RhPt<sub>3</sub> intermetallic (Pm-3m, #221)
functional: DFT (LDA)
N(E) within ~0.2 eV of E<sub>F</sub>: 1.757 states/eV per atom

Pd<sub>2</sub>Si<sub>3</sub> (palladium silicide) (P6<sub>3</sub>/mmc, #194)
functional: DFT (PBEsol)
N(E) within ~0.2 eV of E<sub>F</sub>: 0.278 states/eV per atom

LaRhGe<sub>3</sub> (lanthanum rhodium germanide) (I4mm, #107), lattice parameters set to LaCoGe<sub>3</sub> values
functional: r2SCAN+rVV10
N(E) within ~0.2 eV of E<sub>F</sub>: 0.293 states/eV per atom

MoIr<sub>5</sub> intermetallic (Cmmm, #65), pressurized to 8 GPa
functional: GAM
N(E) within ~0.2 eV of E<sub>F</sub>: 0.760 states/eV per atom